DFT results

[r2SCAN meta-GGA] α-BaAl2Ge2: EFG V_zz (Ba) = -3.87 ×10²¹ V/m², barium electric field gradient (EFG) asymmetry parameter = 0.63, modulus of the barium nuclear quadrupole coupling e²Qq/h = 22.1 MHz, position of the highest-frequency peak in the barium NQR spectrum = 11.8 MHz